DFT results

When Mg2GeO4 [Fd-3m] is calculated with G₀W₀@r2SCAN, before the exciton, the one-shot GW bandgap before subtracting the exciton binding energy is 6.57 eV.

We ran G₀W₀@r2SCAN, before the exciton on monoclinic GaAlO3 [C2/m] and found that its one-shot GW bandgap before subtracting the exciton binding energy is 6.21 eV.

We ran G₀W₀@r2SCAN, before the exciton on KLiP2O6 [C2] and found that its one-shot GW bandgap before subtracting the exciton binding energy is 9.43 eV.

We ran G₀W₀@r2SCAN, before the exciton on LiNa2PO4 [Pc] and found that its one-shot GW bandgap before subtracting the exciton binding energy is 8.38 eV.

When orthorhombic SnSrO3 [Pnma] is calculated with G₀W₀@r2SCAN, before the exciton, the one-shot GW bandgap before subtracting the exciton binding energy is 4.20 eV.

When the rubidium indium bromide RbInBr4 [I41/a] is calculated with G₀W₀@r2SCAN, before the exciton, the one-shot GW bandgap before subtracting the exciton binding energy is 5.50 eV.

We ran G₀W₀@r2SCAN, before the exciton on the lithium titanium phosphide Li5TiP3 [Imm2] and found that its one-shot GW bandgap before subtracting the exciton binding energy is 2.18 eV.

We ran G₀W₀@r2SCAN, before the exciton on calcite LuBO3 [R-3c] and found that its one-shot GW bandgap before subtracting the exciton binding energy is 8.01 eV.

We ran G₀W₀@r2SCAN, before the exciton on NaH2BS3O12 [P1] and found that its one-shot GW bandgap before subtracting the exciton binding energy is 10.23 eV.

When the potassium lanthanum oxide KLaO2 [R-3m] is calculated with G₀W₀@r2SCAN, before the exciton, the one-shot GW bandgap before subtracting the exciton binding energy is 5.85 eV.

We ran G₀W₀@r2SCAN, before the exciton on BPO4 [C2221] and found that its one-shot GW bandgap before subtracting the exciton binding energy is 10.75 eV.

We ran G₀W₀@r2SCAN, before the exciton on the calcium indium bromide CaInBr3 [Cmcm] and found that its one-shot GW bandgap before subtracting the exciton binding energy is 4.93 eV.

When Cs2SrCaH6 [Fm-3m] is calculated with G₀W₀@r2SCAN, before the exciton, the one-shot GW bandgap before subtracting the exciton binding energy is 5.64 eV.

When α-ZrNCl [Pmmn] is calculated with G₀W₀@r2SCAN, before the exciton, the one-shot GW bandgap before subtracting the exciton binding energy is 3.15 eV.

We ran G₀W₀@r2SCAN, before the exciton on CaNaAsO4 [Pnma] and found that its one-shot GW bandgap before subtracting the exciton binding energy is 7.10 eV.

When Cs2PbF6 [P-3m1] is calculated with G₀W₀@r2SCAN, before the exciton, the one-shot GW bandgap before subtracting the exciton binding energy is 7.51 eV.

We ran G₀W₀@r2SCAN, before the exciton on Li2CsBS3 [Pnma] and found that its one-shot GW bandgap before subtracting the exciton binding energy is 5.36 eV.

When Sr3SiO5 [P4/ncc] is calculated with G₀W₀@r2SCAN, before the exciton, the one-shot GW bandgap before subtracting the exciton binding energy is 6.50 eV.

We ran G₀W₀@r2SCAN, before the exciton on the strontium palladium oxide Sr2PdO3 [Immm] and found that its one-shot GW bandgap before subtracting the exciton binding energy is 2.16 eV.

We ran G₀W₀@r2SCAN, before the exciton on the magnesium gallium sulfide MgGa2S4 [I-4] and found that its one-shot GW bandgap before subtracting the exciton binding energy is 4.57 eV.

When N2S3As2F12 [P1] is calculated with G₀W₀@r2SCAN, before the exciton, the one-shot GW bandgap before subtracting the exciton binding energy is 5.67 eV.

We ran G₀W₀@r2SCAN, before the exciton on the cesium sodium tantalum sulfide CsNa2TaS4 [I-42m] and found that its one-shot GW bandgap before subtracting the exciton binding energy is 4.57 eV.

We ran G₀W₀@r2SCAN, before the exciton on monazite-type CaSO4 [P21/c] and found that its one-shot GW bandgap before subtracting the exciton binding energy is 9.76 eV.

We ran G₀W₀@r2SCAN, before the exciton on the cesium tantalum sulfide Cs3TaS4 [Cmc21] and found that its one-shot GW bandgap before subtracting the exciton binding energy is 4.74 eV.